Computed values

r2SCAN meta-GGA predicts that CaTi2Ta4N10 in No. 8 has a D_calc of 8.07 g/cm³ and an energy relative to competing phases of 29 meV atom⁻¹.
DFT-LDA predicts that Ru3Ge in No. 12 has a D_calc of 11.78 g/cm³, an energy relative to competing phases of 130 meV atom⁻¹ and a density of states at the Fermi energy of 0.76 per eV per atom.